First-principles data

Compound	System	Theory	Remark	Result
substitutional Hf on one Si site 4.6 Å below the Si-terminated NiSi<sub>2</sub>(111) surface	-	RPBE on rescaled rev-vdW-DF2 geometries	the same calculation in rev-vdW-DF2 missed its lab check on pure metals	substitution energy (Hf taken from solid Hf, Si returned to solid Si) 0.07 eV
O in place of one Si atom 4.2 Å below the Si-terminated MnP-type RhSi(011) surface	axes b < a < c, O relaxes off the site	RPBE on rescaled rev-vdW-DF2 geometries	the same calculation in rev-vdW-DF2 missed its lab check on pure metals	substitution energy (O taken from gaseous H2O minus H2, Si returned to solid Si) 4.10 eV